Computed values

* CHNH* → HCN* + H* on Si/Ti-terminated Ti5Si3(0001): harmonic transition-state theory on rev-vdW-DF2 (remark: this method missed its lab check on barriers; the program warned about an electronic state) log10 of the forward rate constant in s⁻¹ (200 °C) 6.8, log10 of the forward rate constant in s⁻¹ (300 °C) 7.9, log10 of the forward rate constant in s⁻¹ (400 °C) 8.7, log10 of the backward rate constant in s⁻¹ (300 °C, per site at unit coverages) -8.0
* tetragonal (P42/nmc) HfO2 with Ni on 3.12% of the cation sites and compensating vacancies on 1.56% of the O sites, stress-free, one quasi-random Hf31NiO63 cell: r²SCAN+rVV10 (remark: not checked against measurements; the tetragonal cell is distorted, and is tetragonal only on average; the atoms moved further after the cell was relaxed, which leaves some stress) shortest edge of the pseudocubic cell 5.051 Å, middle edge of the pseudocubic cell 5.051 Å, longest edge of the pseudocubic cell 5.163 Å
* Ge-doped tetragonal ZrO2 (P42/nmc, 12.5% cation substitution) with dopants sequentially filling adjacent cation planes perpendicular to the a axis of the polar phase, unstrained Zr28Ge4O64 supercell: DFT (PBEsol) (remark: not checked against measurements; the tetragonal cell is distorted, and is tetragonal only on average) mean optical permittivity 5.46
* a-HfO2 with an OH site density of 6.7 sites/nm², N,N-dimethylaniline adsorbed, 1.19 nm² of surface per supercell: transition-state theory on optB88-vdW//r²SCAN+rVV10 (remark: not checked against measurements; one patch of a glass that a learned potential made) Arrhenius activation energy of molecular desorption (250 °C) 1.13 eV, log10 of the rate constant of molecular desorption in s⁻¹ (150 °C) 5.3, log10 of the rate constant of molecular desorption in s⁻¹ (250 °C) 7.8, log10 of the rate constant of molecular desorption in s⁻¹ (350 °C) 9.6, log10 of the rate constant of molecular desorption in s⁻¹ (450 °C) 10.8